Computed values

crystal; symmetry; functional; remark; energy relative to the trigonal prismatic (2H) structure [meV/atom]
TaS2; Pa-3; r²SCAN; doubtful: it includes the strain energy of another functional's geometry; 422.2
1T-WTe2; P-3m1; PET-MAD-S 1.6 (machine-learned potential); doubtful: it includes the strain energy of another functional's geometry; 185.5
ReTe2; Pa-3; MACE-MPA-0 (machine-learned potential); doubtful: it includes the strain energy of another functional's geometry; -17.09
WS2; P-3m1; rSCAN; doubtful: it includes the strain energy of another functional's geometry; 322.2